Simulation summary

Task: estimate the DFT (LDA) result for CaHAs (Pnma).
Answer: transverse speed of sound in a polycrystal 2.761 km/s and elastic Debye temperature 349.8 K

Q: What does PBEsol+SOC give for the Ti-Co-In compound TiCo2In (Fm-3m)?
A: The net moment is 0.3 μB per atom.